Computed values

With mBEEF, we obtain for ZrNbSi2Bi2 [P4mm] (remark: doubtful) a density of electronic states g(E) within roughly 0.2 eV on either side of the Fermi level of 0.291 states/eV per atom.